Computed values

At the r2SCAN level, La4Se3O4 (Amm2) (-1.6% biaxial strain in the (010) plane) (remark: doubtful: the k-mesh, or the interpolation on it, may be too coarse) shows a ⟨ε$_{∞}$⟩ of 8.327.
At the r²SCAN+D3(BJ)-ATM level, Sc3CuO6 (P-1) (remark: doubtful) shows a ⟨ε$_{∞}$⟩ of 6.072 and a zero-frequency electronic refractive index (directional average) of 2.464.